First-principles data

| Compound | System | Method | Remark | Energy relative to the wurtzite phase [meV per formula unit] |
|---|---|---|---|---|
| rock salt ZnO with Na on 25% of the cation sites and In on 25% of the cation sites | stress-free, one quasi-random Zn24Na12In12O48 cell | HSE06 on r2SCAN+rVV10 geometries | the same calculation in r2SCAN+rVV10 missed its lab check | -48.3 |
| sphalerite-structure AlN:(Be,Ti) with 16.7 at.% Be and 16.7 at.% Ti relative to all cations | cell and ions relaxed to zero stress, single Al32Be8Ti8N48 SQS cell | DFT (r2SCAN) | not checked against measurements | 43.1 |
| Ga/Lu co-doped rocksalt AlN with 4.17% Ga and 4.17% Lu on the cation sites | cell and ions relaxed to zero stress, single Al44Ga2Lu2N48 SQS cell | HSE06 on r2SCAN+rVV10 geometries | the same calculation in r2SCAN+rVV10 missed its lab check | 335.2 |
| vacancy-compensated Si-doped zinc-blende ZnO (Si on 4.17% and vacancies on 4.17% of cation sites) | cell and ions relaxed to zero stress, single Zn44Si2O48 SQS cell | DFT (LDA) | not checked against measurements | 15.1 |